Simulation summary

[HSE06 on r2SCAN geometries] InGaZnO4 with an amorphous structure, O atom (bonded to 1 In, 2 Ga and 1 Zn; 2.47 Å from the defect) at an O vacancy holding one H (charge -1; as H on metal; the missing O was bonded to 1 In, 1 Ga and 1 Zn; nearest metals In at 1.5 Å, Ga at 1.6 Å, Ga at 2.6 Å, Ga at 3.5 Å and Ga at 3.6 Å) (remark: such values missed their lab check; a learned potential made the glass; the structure isn't a minimum in HSE06; metals trap two of the electrons, and in HSE06 such forms are almost never as stable as charge +1): quadrupole coupling C_Q of ¹⁷O = 1.82 MHz
[HSE06 on r2SCAN geometries] amorphous In-Zn oxide (In:Zn = 1:1), O atom (bonded to 2 In and 1 Zn; 3.79 Å from the defect) at an O vacancy (charge 0; the missing O was bonded to 3 In and 1 Zn; nearest metals Zn at 1.9 Å, In at 2.1 Å, In at 2.2 Å, In at 2.7 Å and Zn at 3.3 Å) (remark: such values missed their lab check; a learned potential made the glass; the structure isn't a minimum in HSE06; it may ionize in a larger cell; the sign means little, as η is near 1): quadrupole coupling C_Q of ¹⁷O = 3.90 MHz
[HSE06 on r2SCAN geometries] a-Ga-Zn-O (cation ratio Ga:Zn = 1:1), O atom (bonded to 2 Ga and 1 Zn; to 1 Ga and 2 Zn without the defect; 1.95 Å from the defect) at an O vacancy holding two H (charge +2; as one H on metal and a hydroxyl; the missing O was bonded to 2 Ga and 1 Zn; nearest metals Ga at 1.7 Å, Ga at 2.1 Å, Zn at 2.2 Å, Zn at 3.3 Å and Zn at 3.5 Å) (remark: such values missed their lab check; a learned potential made the glass): quadrupole coupling C_Q of ¹⁷O = 4.52 MHz
[LAK on r2SCAN geometries] amorphous multicomponent oxide with In, Ga and Zn cations in a mole ratio of 1:1:2, O atom (bonded to 2 In and 1 Ga; 3.38 Å from the defect) at an O vacancy holding one H (charge +1; as H on metal; the missing O was bonded to 2 In and 2 Zn; nearest metals Zn at 1.9 Å, In at 2.1 Å, In at 2.5 Å, Zn at 3.0 Å and Ga at 3.4 Å) (remark: such values missed their lab check; a learned potential made the glass): quadrupole coupling C_Q of ¹⁷O = 3.35 MHz
[r2SCAN] amorphous In-Ga oxide (In:Ga = 3:1), O atom (bonded to 4 Ga; 3.27 Å from the defect) at an O vacancy (charge +2; the missing O was bonded to 3 In and 1 Ga; nearest metals In at 2.2 Å, Ga at 2.3 Å, In at 2.3 Å, In at 2.8 Å and Ga at 3.1 Å) (remark: such values missed their lab check; a learned potential made the glass): quadrupole coupling C_Q of ¹⁷O = -1.74 MHz, field-gradient asymmetry η = 0.35
[LAK on r2SCAN geometries] Ga2O3 with an amorphous structure, O atom (bonded to 3 Ga; 2.79 Å from the defect) at interstitial H (charge -1; as a hydroxyl; nearest metals Ga at 2.5 Å, Ga at 2.5 Å, Ga at 2.6 Å, Ga at 2.7 Å and Ga at 2.7 Å) (remark: such values missed their lab check; a learned potential made the glass; metals trap two of the electrons, and in HSE06 such forms are almost never as stable as charge +1; includes a lasting rearrangement of the glass): quadrupole coupling C_Q of ¹⁷O = 4.99 MHz
[HSE06 on r2SCAN geometries] amorphous In-Ga-Zn oxide (In:Ga:Zn = 3:1:1), O atom (bonded to 2 In and 1 Ga; 2.76 Å from the defect) at an O vacancy holding two H (charge 0; as two H on metals; the missing O was bonded to 3 In and 1 Ga; nearest metals Ga at 1.8 Å, In at 2.3 Å, In at 2.7 Å, In at 2.7 Å and In at 3.4 Å) (remark: such values missed their lab check; a learned potential made the glass): quadrupole coupling C_Q of ¹⁷O = 6.93 MHz
[HSE06 on r2SCAN geometries] amorphous multicomponent oxide with In, Ga and Zn cations in a mole ratio of 4:2:3, O atom (neighbours Ga at 1.93 Å (which has 3 O), Ga at 1.96 Å (4 O), Zn at 1.99 Å (4 O), In at 2.26 Å (5 O); 2.81 Å from the defect) at an O vacancy holding one H (charge +1; as H on metal; the missing O was bonded to 1 In, 1 Ga and 2 Zn; nearest metals Ga at 1.7 Å, Zn at 2.1 Å, In at 2.5 Å, Zn at 2.8 Å and Zn at 3.5 Å) (remark: such values missed their lab check; a learned potential made the glass): quadrupole coupling C_Q of ¹⁷O = 4.39 MHz, field-gradient asymmetry η = 0.64